First-principles data

PBEsol predicts that ordered Cd₀.₁₂₅Hg₀.₁₂₅Zn₀.₇₅S [P3m1, trigonal] (under +6.75% shear between [11-20] and [1-100]) has a hole conductivity effective mass (directional harmonic mean) of 0.434 m_e, a ΔE vs. the undeformed cell of 7.892 meV/atom and a shearing stress (τ) of 1.803 GPa. PBEsol gives CsKPb2I6 [P4/mmm] a hole conductivity effective mass (directional harmonic mean) of 0.116 m_e. GFN1-xTB (tight binding) predicts that GeSi4 [R3m] (+0.75% biaxial strain in the (0001) plane) has a hole conductivity effective mass (directional harmonic mean) of 0.288 m_e, a ΔE vs. the undeformed cell of 1.359 meV/atom and a half-trace of the in-plane stress tensor (compression negative) of 1.274 GPa. PBE+D3(BJ) gives ordered InTe₀.₅Se₀.₅ [R3m, rhombohedral] (pressure: 8 GPa) a hole conductivity effective mass (directional harmonic mean) of 0.300 m_e.